- fluorine-passivated Si(100)-2×1 surface with one fluorine atom on each dimer atom, etch step (*O)2(*SiF)SiF + HF(g) → (*O)2SiF2 + *SiHF (HF breaking the Si-Si dimer bond; O inserted in two of its back bonds), 1.18 nm² surface cell: HSE06-D3(BJ)//r2SCAN+rVV10 with a ωB97M-V cluster correction (remark: r2SCAN+rVV10 missed its lab check on barriers) activation barrier relative to the adsorbed reactants 1.82 eV, saddle-point energy relative to the separated-reactant asymptote 1.56 eV, back-reaction barrier 3.62 eV, ΔE‡_overall (maximum of Ej − Ei with state j after state i) 1.82 eV
- densified vitreous SiO2, reaction Si-O + H2O → Si-OH + H-O of one molecule with one Si-O bond, for one representative 1.61 Å Si–O bond, attacked Si coordinated by 4 O, leaving O by 2 Si, Si–O–Si angle 143°: rev-vdW-DF2 on r2SCAN+rVV10 geometries (remark: barely checked against measurements; the glass is a bond-switching model; other bonds change too; probably about 0.2 eV too low, to judge by coupled cluster on molecules; includes the molecule's move from another atom, where it may react more easily) barrier to reaction from the molecule's energetically most favourable state beside the bond 1.12 eV
- disordered RuO2/Ru(0001) with 3.8 OH nm⁻², a stand-in for ruthenium's native oxide, reaction O-H* + RuO4 → O-RuO3(OH)*, 1.57 nm² supercell: RPBE//r2SCAN+rVV10 (remark: r2SCAN+rVV10 missed its lab check on barriers; a structure isn't fully relaxed; includes a rearrangement of the surface; its electronic state is in doubt; one patch of a glass that a learned potential made) activation energy from the adsorbed state 0.69 eV
- clean anatase TiO2 (101) slab, etch step NF3(g) → F (on 1 Ti) + F (on 2 Ti) + NF (on 1 O), which frees NOF (NF3 breaking its N-F bond), 1.16 nm² surface cell: HSE06-D3(BJ)//r2SCAN+rVV10 (remark: not checked against measurements) activation barrier relative to the adsorbed state 1.08 eV, saddle-point energy relative to the separated reactants 0.73 eV, transition-state energy relative to the final state, ETS − EFS 4.37 eV, maximum energy climb along the reaction path, from any state to a later one 1.08 eV
- stepped (000-1) surface of 4H-SiC (bilayer step height), all other surface sites capped by H, reaction GeH4(g) → GeH3* + H* (dissociative adsorption; GeH3 goes to the C atom and H to the Si atom) at an atom of a step's edge and the lower terrace's nearest (bare Si and bare C), 2.62 nm² surface cell: r2SCAN+rVV10 (remark: this method missed its lab check on barriers; no saddle was found; the barrier from the intact adsorbed state is unknown) activation energy relative to the initial point of the path 0.00 eV
- clean molybdenum (110) surface, reaction benzotriazole → C6H4N3* + H* (by N-H scission), 1.12 nm² supercell: optB88-vdW//r2SCAN+rVV10 (remark: r2SCAN+rVV10 missed its lab check on barriers) activation energy from the adsorbed state 0.96 eV, ΔE‡ relative to the separated reactants -2.53 eV
- bare TiN(100), reaction AlMe3 → AlMe2* + Me* (dissociative adsorption), 1.16 nm² cell: rev-vdW-DF2//r2SCAN+rVV10 (remark: r2SCAN+rVV10 missed its lab check on barriers; its electronic state is in doubt) activation barrier relative to the adsorbed state 1.48 eV, ΔETS with reactants at infinite separation as reference -0.31 eV, reverse barrier height Eb,rev 0.01 eV
- amorphous Al2O3 with 7.2 OH/nm², reaction BCl3 → BCl2* + Cl*, 1.11 nm² supercell: HSE06-D3(BJ)//r2SCAN+rVV10 (remark: r2SCAN+rVV10 missed its lab check on barriers; includes a surface proton's move; one patch of a glass that a learned potential made; other bonds change too; the slab has a lower form) activation energy from the adsorbed state 0.46 eV
- (0001) surface of β-Si3N4 with 6.0 OH and 6.0 NH groups per square nanometre, reaction N-H* + Mo(C6H6)2 → N-Mo(C6H6)(C6H6·H)*, 1.50 nm² supercell: r2SCAN+rVV10 (remark: this method missed its lab check on barriers; a higher saddle may lie on the way; a lower path may exist; from a constrained structure, not a true saddle; its electronic state is in doubt; the path was followed in a higher electronic state; the saddle may be that of another motion; the slab has a lower form) activation energy from the adsorbed state 2.72 eV
- uncovered monoclinic HfO2(-111), reaction ZrCl4 → ZrCl3* + Cl* (dissociative adsorption), 1.31 nm² surface cell: HSE06-D3(BJ)//r2SCAN+rVV10 (remark: r2SCAN+rVV10 missed its lab check on barriers) activation barrier relative to the adsorbed state 0.47 eV, ΔETS with reactants at infinite separation as reference -3.29 eV, reverse barrier height Eb,rev 0.17 eV
- Ir(111) with a terrace Cl density of 3.9 per nm², etch step *IrCl2 + *Cl → IrCl3(g) (the Ir is an adatom, and takes Cl from the terrace), 1.02 nm² surface cell: r2SCAN+rVV10 (remark: not checked against measurements) activation energy 0.60 eV, ETS − E_products(ads) 0.70 eV
- amorphous-phase CaMgSi2O6, reaction Mg-O + H2O → Mg-OH + H-O of one molecule with one Mg-O bond, at one 2.01 Å bond picked as typical, with the attacked Mg bonded to 6 O, and the leaving O to 1 Si, 2 Mg and 1 Ca at angles of 100°, 110° and 126° to the bond: r2SCAN+rVV10 (remark: barely checked against measurements; a learned potential made the glass; other bonds change too; probably about 0.2 eV too low, to judge by coupled cluster on molecules; the search is unsure in glasses with a metal; includes the molecule's move from another atom, where it may react more easily; the attacked bond doesn't fully break) barrier to reaction from the molecule's energetically most favourable state beside the bond 1.02 eV